According to PBEsol on HSE06 geometries, a pair made of La substituting for Hf and C substituting for O in o-HfO$_2$ (space group Pca2$_1$) (charge 0, spin 1/2, on the O site with 4 Hf at a mean 2.18 Å, about C1 symmetry, nucleus: Hf with 6 O at 1.99 to 2.30 Å and 1 C at 2.17 Å, 2.17 Å from the atom with the most spin) (remark: the electron may be partly the host's own) has a site spin magnetisation (Voronoi-cell integration) of 0.025 electrons.
At the r2SCAN on HSE06 geometries level, a pair made of vanadium substituting for Si and F substituting for C in 4H-SiC (4H polytype, charge +2, spin 1, on the hexagonal site of C and the quasi-cubic site of Si, about C1 symmetry, nucleus: C with 3 Si at 1.85 to 1.86 Å and 1 V at 2.00 Å, 2.0 Å from the atom with the most spin) shows a site spin magnetisation (Voronoi-cell integration) of -0.010 electrons.